First-principles data

compound & functional & remark & E_th (thermochemical, 0 K) [eV] \\
\hline
gas-phase ion-pair formation e⁻ + GeMe2(tBu) → GeMe2⁻ + tBu⁺ + e⁻ & B2GP-PLYP-D3(BJ)//ωB97X-D3(BJ) & not checked against measurements & 7.98 \\
ionizing electron–AlF(OH) collision in the gas phase that yields the AlF cation, a neutral OH fragment and 2 free electrons & ωB97M-V//ωB97X-D3(BJ) & not checked against measurements & 12.84 \\
the gas-phase dissociative electron attachment e⁻ + GeCl2(PMe3) → GeCl(PMe3)⁻ + Cl & r2SCAN-D4//ωB97X-D3(BJ) & not checked against measurements & 3.48 \\
ionizing electron–RhO(OH) collision in the gas phase that yields the RhO cation, a neutral OH fragment and 2 free electrons & r2SCAN-D4//ωB97X-D3(BJ) & not checked against measurements & 12.12 \\